First-principles data

Li2Pd5Te [I4/mmm] by r²SCAN => modulus of elasticity in shear 48 GPa, Young's modulus E 126 GPa
Rb2Al2Sb2O7 [P-3m1] by r2SCAN+rVV10 => modulus of elasticity in shear 28 GPa, Young's modulus E 71 GPa
KTeF5 [Pbcm] by r2SCAN+rVV10 => modulus of elasticity in shear 11 GPa, Young's modulus E 28 GPa
Y3Ni13B2 [P6/mmm] by r²SCAN => modulus of elasticity in shear 83 GPa, Young's modulus E 214 GPa
BiAsSe3 [R3m] by r2SCAN+rVV10 => modulus of elasticity in shear 20 GPa, Young's modulus E 51 GPa
Na2Sn4O9 [P-3c1] by r²SCAN => modulus of elasticity in shear 67 GPa, Young's modulus E 172 GPa
SrHg2In2 [I4/mmm] by r2SCAN+rVV10 => modulus of elasticity in shear 21 GPa, Young's modulus E 55 GPa
KAuCd2 [Cmcm] by r²SCAN => modulus of elasticity in shear 15 GPa, Young's modulus E 38 GPa
Pt5AlSb [P4/mmm] by r²SCAN => modulus of elasticity in shear 75 GPa, Young's modulus E 201 GPa
Al35SiAs36 [P-3m1] by GGA-PBEsol => modulus of elasticity in shear 40 GPa, Young's modulus E 104 GPa
TaTe4 [P4/mcc] by r²SCAN => modulus of elasticity in shear 23 GPa, Young's modulus E 58 GPa
La3Pt8Au [R3m] by r²SCAN => modulus of elasticity in shear 57 GPa, Young's modulus E 151 GPa